Simulation summary

Calculations on a surface Al atom (bonded to 6 Ni and 2 Al, and to N of the adsorbate; 0.2 Å above the adsorbate-free surface's top heavy atom) beside intact adsorbed EtNH2 on bare NiAl(110) (coverage 1.08 per nm²) with r2SCAN+rVV10 yield a shortest Al–Ni bond length of 2.51 Å, a max. Al-Ni bond distance of 2.68 Å, a bonded Al–Al distance of 2.88 Å and a surface–adsorbate Al–N bond length of 2.06 Å.